Calculated properties

compound; space group; system; theory; result
iron gold antimonide FeAuSb4; No. 14; -; r2SCAN meta-GGA; density of electronic states g(E) within roughly 0.4 eV on either side of the Fermi level 0.507 states/eV per atom
intermetallic Sc4Cu2ZnAl; No. 166; -; N12; density of electronic states g(E) within roughly 0.4 eV on either side of the Fermi level 0.896 states/eV per atom
AsMo3P2; No. 155; -; DFT (PBEsol); "density of electronic states g(E) within roughly 0.4 eV on either side of the Fermi level 0.422 states/eV per atom; energy of mixing ΔE_mix (reference states: MoP and MoAs, both in space group P-6m2) 18.75 meV per atom"
intermetallic Co3Sn2; No. 166; neutral vacant Sn site (6-fold site), 30-atom cell; DFT (PBEsol); "density of electronic states g(E) within roughly 0.4 eV on either side of the Fermi level 1.289 states/eV per atom; degree of spin polarisation around E_F -45.58 %; net spin magnetic moment per cell 12.19 μ_B; maximum local spin moment 1.210 μ_B"